First-principles data

When ordered Hf0.5Zr0.5SeTe in P-3m1 is calculated with HSE12, the electronic density of states near the Fermi level (within about 0.2 eV) is 0.137 states/eV per atom.
We ran vdW-DF3-opt2 on AgBrCl in P21/m (uniaxial [010] strain of +1%) and found that its electronic density of states near the Fermi level (within about 0.2 eV) is 0.714 states/eV per atom.
When NbZr3C2N2 in Cmmm (on the lattice of HfZr3C2N2) is calculated with r2SCAN+SOC, the electronic density of states near the Fermi level (within about 0.2 eV) is 0.321 states/eV per atom.
When diyttrium carbide electride in R-3m (strained +4.5% in shear between [11-20] and [1-100]) is calculated with HISS, the electronic density of states near the Fermi level (within about 0.2 eV) is 0.385 states/eV per atom, the mean Fermi velocity ⟨v_F⟩ is 2.086 10⁵ m/s, the strain energy per atom is 9.854 meV per atom and the σ_shear is 3.013 GPa.